Calculated properties

- rhombohedral C5 Hf2 Nb2 W1 [R3m]: r2SCAN meta-GGA cell parameter a 3.192 Å, cell length c 78.12 Å, density 11.37 g cm⁻³, average distance from each atom to its closest neighbor 2.243 Å, shortest bond length from Nb to its first coordination sphere 2.227 Å, maximum distance from Nb to its first-shell neighbors 2.271 Å
- trigonal C4 Pb7 Si1 [P3m1], external pressure of 8 GPa: r²SCAN+rVV10 cell parameter a 3.459 Å, cell length c 24.28 Å, density 10.07 g cm⁻³, average distance from each atom to its closest neighbor 2.136 Å, shortest bond length from C to its first coordination sphere 1.317 Å, maximum distance from C to its first-shell neighbors 2.242 Å
- tetragonal N1 Ru2 [I4₁/amd]: r2SCAN meta-GGA cell parameter a 4.048 Å, cell length c 8.246 Å, density 10.63 g cm⁻³, average distance from each atom to its closest neighbor 2.029 Å
- SnIn2Se2Te2 [I-4m2]: r2SCAN meta-GGA cell parameter a 6.092 Å, cell length c 11.03 Å, density 6.177 g cm⁻³, average distance from each atom to its closest neighbor 2.787 Å